r²SCAN gives the (0001) surface of RhNi3 (P63/mmc) (6.1 Å film) a calculated VBM–CBM gap of 0.00 eV.
GGA-PBEsol predicts that Zr4NbN4 (I4/m) has a calculated VBM–CBM gap of 0.00 eV.
HSE predicts that the (10-11) PtAu8Ag6 surface (R-3) (film 11.7 angstroms in thickness) has a calculated VBM–CBM gap of 0.00 eV.
DD-r2SCANH gives In3GaAl8As12 (Cm) a calculated VBM–CBM gap of 2.13 eV.
HSE gives the (11-20) Mo2GaC surface (R3m) (film 7.5 angstroms in thickness) a calculated VBM–CBM gap of 0.00 eV. In the lab, bulk Mo2GaC (MAX phase, P63/mmc) shows a band gap of 0 eV (a metal, no gap).
AM05 gives the (110) NiAu4Zn3 surface (P4/mmm) (film 8.8 angstroms in thickness) a calculated VBM–CBM gap of 0.00 eV.
optB88-vdW predicts that the (11-20) SrZn2F6 surface (P-31m) (film 5.3 angstroms in thickness) has a calculated VBM–CBM gap of 4.69 eV.
HSE predicts that a (10-10) thin film of Ti4Nb3Pt2 (roughly 8 angstroms thick, using the ordered phase's crystallographic axes, outermost platinum atoms replaced by nickel) has a calculated VBM–CBM gap of 0.00 eV.